Formula, Symmetry, System, Functional, Computed minimum direct band gap [eV]
ZrMo2O8, C2/m, -, HSE06+D3(BJ), 4.757
indium orthoniobate (InNbO4), "C2/m, monoclinic", constrained to the GaNbO4 lattice, HSE06 hybrid DFT, 5.520